Within r²SCAN+SOC, Br substituting for S (next to 1 Ag, 1 Cd and 2 In) in AgCd2InS4 in Cm (1 in 16) (remark: doubtful: it includes the strain energy of another functional's geometry) is found to have a substitution energy of 0.94 eV. Within PBEsol, the Ni_Fe defect in tetragonal GaFeMn in I4mm, no. 107 (Ni doping level: 11.1%) (remark: doubtful) is found to have a lattice constant a of 2.618 Å, a lattice constant c of 9.976 Å, a mean distance from the doped site to its 12 nearest neighbours of 2.509 Å and a change in volume per atom of 0.993 %. orthorhombic CuNi in Pmma, no. 51 was studied in EAM (force field), where its volume equals 11.5 Å³/atom. Within LDA, the Si_Bi defect in a sheet of BiSrSe2F (on 1 of 4 sublattice sites) (remark: doubtful) is found to have a net spin moment of the cell of 0.115 μB and a largest spin moment on one atom of 0.021 μB.